{"compound": "PON", "space_group": "P32", "method": "r²SCAN", "total magnetic moment per atom [μB per atom]": 0.00}